{"compound": "reaction Al(N(CH3)2)Cl2* → AlCl2* + N(CH3)2* on Al/Cu-terminated η2-CuAl(001) (axes b < c < a)", "method": "optB88-vdW//rev-vdW-DF2", "remark": "this method puts whole depositions too far uphill", "reaction energy relative to isolated adsorbed species, without coadsorbate interactions [eV]": 0.62}
{"compound": "cyclo[CH2CH2CH2CH2CH]* → cyclo[CH2CH2CH2CHCH]* + H* on Ir(100)", "method": "rev-vdW-DF2", "remark": "not checked against measurements", "reaction energy relative to isolated adsorbed species, without coadsorbate interactions [eV]": -0.69}
{"compound": "clean GaAs(110)", "system": "etch step (*As)2(*AsCl)GaCl → the surface without it + GaCl(g) (GaCl leaving; once the site has reacted with 1 Cl2), 1.35 nm² surface cell", "method": "RPBE//r²SCAN+rVV10", "remark": "not checked against measurements", "reaction energy E_rxn with the separated products as the final state [eV]": 1.35, "energy required to desorb the volatile reaction product [eV]": 0.44}
{"compound": "clean In0.5Ga0.5As(110)", "system": "etch step *InF + HF(g) → *InF-F + H (on 1 As) (HF splitting its H-F bond; once the site has reacted with 1 HF), 1.46 nm² surface cell", "method": "r²SCAN+rVV10", "remark": "not checked against measurements; other bonds change too; the alloy is an ordered stand-in; the product isn't quite the equation's", "energy of the product state with respect to the non-interacting reactants [eV]": -0.66}
{"compound": "alpha-AlF3 (01-12), 6-fold coordinated site", "system": "ligand transfer F* + SiCl(CH3)3 → Cl* + SiF(CH3)3, which hands Cl to a top Al atom (originally bonded to 6 F), 1.92 nm² surface cell", "method": "RPBE//r²SCAN+rVV10", "remark": "not checked against measurements; the product has a lower form", "energy change of reaction, separated reactants to products after desorption [eV]": 1.04, "reaction energy of the product desorption step [eV]": 0.29}
{"compound": "the reaction SiH3CH3* → CH3* + SiH3* on Si-terminated Mo3Si(110) precovered with 3.7 PF3 per nm²", "system": "1.35 nm² cell", "method": "r²SCAN+rVV10//rev-vdW-DF2", "remark": "not checked against measurements; the layer rearranges into a higher form than its reference, and a lower one may exist", "reaction energy relative to isolated adsorbed species, without coadsorbate interactions [eV]": 0.38}
{"compound": "reaction Si2H6* + Cl* → SiH3SiH2* + HCl* on Rh(211) precovered with 5.6 Cl per nm²", "system": "surface cell area 1.07 nm²", "method": "optB88-vdW//rev-vdW-DF2", "remark": "not checked against measurements; an adsorbed state may be short-lived; only a state on top of the layer, and a chemisorbed one may have been missed; it may split as it lands; a bond is so stretched that an adsorbate may be little more than its pieces", "reaction energy relative to isolated adsorbed species, without coadsorbate interactions [eV]": -1.18}
{"compound": "the reaction AlH(CH3)2* + CuI* → AlH(CH3)2I* + Cu* on Al/Cu-terminated θ-CuAl2(101)", "method": "r²SCAN+rVV10//rev-vdW-DF2", "remark": "this method puts whole depositions too far uphill; a bond is so stretched that an adsorbate may be little more than its pieces", "reaction energy relative to isolated adsorbed species, without coadsorbate interactions [eV]": -0.13}
{"compound": "fluorinated monoclinic ZrO2(001), with 7.5 bridging F per nm²", "system": "etch step HBr(g) → Br (on 1 Zr) + H (on 1 O) (HBr splitting its H-Br bond, starting over Zr and O), 1.07 nm² surface cell", "method": "HSE06-D3(BJ)//r²SCAN+rVV10", "remark": "not checked against measurements", "energy of the product state with respect to the non-interacting reactants [eV]": -1.42}
{"compound": "the reaction Si3H8* → SiH3SiHSiH3* + H* on Co/Si-terminated CoSi(100) precovered with 1.9 (Cp) per nm²", "system": "1.56 nm² cell", "method": "r²SCAN+rVV10//rev-vdW-DF2", "remark": "not checked against measurements; an adsorbate has partly split; an adsorbed state may be short-lived; it may split as it lands; the slab's lower magnetic state isn't used", "reaction energy relative to isolated adsorbed species, without coadsorbate interactions [eV]": -0.54}
{"compound": "glassy ZnSnO3", "system": "reaction Sn-O + H2O → Sn-OH + H-O of one molecule with one Sn-O bond, site picked for a low product: 2.29 Å bond, attacked Sn coordinated by 6 O, leaving O coordinated by 2 Zn and 2 Sn at 97°, 102°, 133° to the bond", "method": "rev-vdW-DF2 on r²SCAN+rVV10 geometries", "remark": "the same calculation in r2SCAN+rVV10 missed its lab check on reaction energies; a learned potential made the glass; other bonds change too; the search is unsure in glasses with a metal; the attacked bond doesn't fully break", "net reaction energy E_rxn (reference: molecule in vacuum and empty glass matrix, negative values favorable) [eV]": -0.21}
{"compound": "reaction Hdmap* → dmap* + H* on Al-terminated Ni2Al3(10-11)", "system": "Hdmap: 1-dimethylamino-2-propanol, dmap: 1-dimethylamino-2-propoxide", "method": "rev-vdW-DF2", "remark": "not checked against measurements", "reaction energy relative to isolated adsorbed species, without coadsorbate interactions [eV]": -1.71}